Calculated properties

PBE+D3 predicts that cubic AgHg3Li12 intermetallic (Pm-3m) (remark: doubtful: it includes the strain energy of another functional's geometry) has a mixing energy relative to HgLi3 and AgLi3 in the Fm-3m structure of 1.149 meV atom⁻¹.